First-principles data

The metal with the most spin at an O vacancy (charge +1) in low-density amorphous InGaZnO₄ (4.75 g/cm³) was studied in r2SCAN (remark: not checked against measurements; a learned potential made the glass; this method's Ga and In couplings were 30 to 70% too small in two measured radicals; the isotropic part lacks core polarization; such forms are almost never the stable ones; some sites may ionize in a larger cell), where its isotropic ¹¹⁵In hyperfine coupling (mean over 20 sites where that is In) equals 3301 MHz, its isotropic hyperfine coupling constant (hfcc) of indium-115, minimum for the 20 sites in which that atom is indium equals 1511 MHz, its isotropic hyperfine coupling constant (hfcc) of indium-115, maximum for the 20 sites in which that atom is indium equals 6658 MHz, its scatter (1σ) of the isotropic ¹¹⁵In hyperfine coupling (over 20 sites where that is In) equals 1427 MHz, its isotropic ¹¹⁵In hyperfine coupling (mean over the 6 sites where it's bonded to 3 O) equals 4107 MHz and its isotropic ¹¹⁵In hyperfine coupling (mean over the 12 sites where it's bonded to 4 O) equals 2877 MHz.